According to LDA, a bilayer of H-WSTe (Te-W-S from the bottom) on MoSe2 midway between AbA BaB and AbA CbC stacking (stacking notation starts at the bottom, capitals mark anions, common in-plane lattice imposed on the layers) (remark: not checked against measurements) has a total energy minus that of the AbA BaB stacking sequence of 44.56 meV per unit cell, a spacing of the atomic planes bounding the van der Waals gap of 3.434 Å and a potential step ΔV (upper minus lower vacuum) of -1193.4 mV.